Computed values

Ag₄Zn₂SnGeS₈ (P1, #1) by DFT (LDA) (remark: doubtful: it includes the strain energy of another functional's geometry) => energy of mixing from Ag2ZnSnS4 and Ag2ZnGeS4 in the Pc structure 2.328 meV/atom